Computed values

Calculations on Ba$_{7}$Sn(BO$_{3}$)$_{6}$ in R$\bar{3}$ with DFT-r2SCAN yield a vibrational free energy F$_{vib}$ at T = 50 K of 82 meV atom⁻¹, a vibrational free energy F$_{vib}$ at T = 100 K of 80 meV atom⁻¹, a vibrational free energy F$_{vib}$ at T = 200 K of 68 meV atom⁻¹, a vibrational free energy F$_{vib}$ at T = 298 K of 49 meV atom⁻¹, a vibrational free energy F$_{vib}$ at T = 600 K of -43 meV atom⁻¹ and a vibrational free energy F$_{vib}$ at T = 1000 K of -216 meV atom⁻¹.
With r²SCAN+U, we obtain for rhodochrosite (MnCO3) in R-3c a vibrational free energy F$_{vib}$ at T = 50 K of 102 meV atom⁻¹, a vibrational free energy F$_{vib}$ at T = 100 K of 101 meV atom⁻¹, a vibrational free energy F$_{vib}$ at T = 200 K of 93 meV atom⁻¹, a vibrational free energy F$_{vib}$ at T = 298 K of 79 meV atom⁻¹, a vibrational free energy F$_{vib}$ at T = 600 K of 5 meV atom⁻¹ and a vibrational free energy F$_{vib}$ at T = 1000 K of -142 meV atom⁻¹.
Calculations on ZnInGaTe$_{4}$ in I$\bar{4}$ with r²SCAN+rVV10 yield a vibrational free energy F$_{vib}$ at T = 50 K of 21 meV atom⁻¹, a vibrational free energy F$_{vib}$ at T = 100 K of 14 meV atom⁻¹, a vibrational free energy F$_{vib}$ at T = 200 K of -14 meV atom⁻¹, a vibrational free energy F$_{vib}$ at T = 298 K of -53 meV atom⁻¹, a vibrational free energy F$_{vib}$ at T = 600 K of -217 meV atom⁻¹ and a vibrational free energy F$_{vib}$ at T = 1000 K of -495 meV atom⁻¹.
With r²SCAN+rVV10, we obtain for LiMnO$_{4}$·3H$_{2}$O in P6$_{3}$mc a vibrational free energy F$_{vib}$ at T = 50 K of 170 meV atom⁻¹, a vibrational free energy F$_{vib}$ at T = 100 K of 168 meV atom⁻¹, a vibrational free energy F$_{vib}$ at T = 200 K of 161 meV atom⁻¹, a vibrational free energy F$_{vib}$ at T = 298 K of 148 meV atom⁻¹, a vibrational free energy F$_{vib}$ at T = 600 K of 80 meV atom⁻¹ and a vibrational free energy F$_{vib}$ at T = 1000 K of -54 meV atom⁻¹.